r2SCAN+rVV10 run on Li2Se3Si [Cc] finished: G-modulus = 14 GPa, Young's modulus E = 37 GPa
HSE06 run on Pb3Se24Tb14 [C2] (remark: 4f levels left out) finished: computed E_g^dir = 2.55 eV, computed E_gap with SO coupling = 2.23 eV
phonons alone in PBEsol, at 300 K run on δ-Al3FeSi2 [Pbcn] finished: electron MFP at 300 K = 4.6 nm
r2SCAN run on Hf4ZrC4 [C2/m] finished: compression modulus = 198 GPa
r2SCAN, Reuss's bound at 300 K run on CaO3Zn2 [Cmc21] finished: Reuss bulk modulus K_R at 300 K (r2SCAN) = 114.5 GPa
phonons at Γ and the response to a field (r2SCAN+rVV10) run on Cd2HgS3 [Cmc21], temperature: 300, bands: hse06, carriers: holes, doping: 19 finished: static dielectric constant ε_s (AMSET input) = 11.4, effective polar-mode energy E_po = 28 meV
r2SCAN, from the optical spectrum run on GaPd2Te [Pmmn] finished: plasma frequency ω_p of the free electrons = 4.68 eV
r2SCAN+U run on CuHgMn2O6 [P-1] finished: frequency of the lowest Γ-point optical mode = 52 cm^-1
r2SCAN, from the optical spectrum run on Nb25O40Sr4 [P2/m] finished: plasma frequency ω_p of the free electrons = 1.91 eV
r2SCAN+rVV10 run on AlCOY [R-3m] finished: D_calc = 4.59 g/cm3, formation energy ΔE_cp relative to the most competing phases = 56 meV atom⁻¹, cohesive energy = 6.50 eV atom⁻¹
Boltzmann equation in r2SCAN run on CuIn3Sb2Te2 [P-4m2] (remark: without scattering by electrons) finished: κ_ph anisotropy ratio (max/min, 300 K, r2SCAN-BTE) = 1.32, 300 K lattice thermal conductivity (LTC) in the lowest-κ direction from r2SCAN Boltzmann transport calculations = 5.64 W/(m K), lattice thermal conductivity (κ_xx + κ_yy + κ_zz)/3 at 300 K (r2SCAN, BTE) = 6.83 W/(m K)
r2SCAN+U run on dipotassium ferrate [Pnma] (remark: the magnetic order is undecided) finished: net magnetization = 0.0 μB/atom
HSEsol run on CaGa2SnAs4 [I-42m] finished: volume per atom = 27 Å³/atom
r2SCAN run on rubidium ruthenate(VI) [Pnma], (001) face finished: VBM depth below vacuum = 3.4 eV
r2SCAN, with independent particles run on alpha-ditantalum carbide [P-3m1], gap: HSE06 finished: thickness for OD 3 at 193 nm = 48 nm, film n at 193 nm = 2.16, extinction coefficient k of the film at 193 nm = 2.20
r2SCAN run on Co2VAl [Fm-3m] finished: D_calc = 6.96 g/cm3, formation energy ΔE_cp relative to the most competing phases = -82 meV atom⁻¹, cohesive energy = 4.85 eV atom⁻¹, density of states at the Fermi level = 0.28 per eV per atom